First-principles data

Compound	System	Method	Remark	Result
clean Si(001)-2×1 with a top layer of P	neutral In atom on Si's site, 2.36 nm² cell	r2SCAN+rVV10	this method missed its lab check	segregation energy from the ninth atomic layer to the second atomic layer (negative if favourable) -1.28 eV; segregation energy from the ninth atomic layer to the third atomic layer (between the dimer rows) (negative if favourable) -0.86 eV; segregation energy from the ninth atomic layer to the fourth atomic layer (between the dimer rows) (negative if favourable) -0.58 eV; segregation energy from the ninth atomic layer to the fourth atomic layer (under a dimer row) (negative if favourable) 0.27 eV; segregation energy from the ninth atomic layer to the sixth atomic layer (negative if favourable) -0.07 eV
chlorine-passivated germanium (001) surface with 2×1 periodicity	neutral S atom on Ge's site, 1.28 nm² cell	rev-vdW-DF2//r2SCAN+rVV10	r2SCAN+rVV10 missed its lab check	segregation energy from the ninth atomic layer to the second atomic layer (negative if favourable) -0.46 eV; segregation energy from the ninth atomic layer to the fourth atomic layer (under a dimer row) (negative if favourable) -0.05 eV; segregation energy from the ninth atomic layer to the sixth atomic layer (negative if favourable) -0.03 eV; segregation energy from the ninth atomic layer to the top atomic layer, with that site's Cl gone to the gas as ½ Cl2 (negative if favourable) 0.15 eV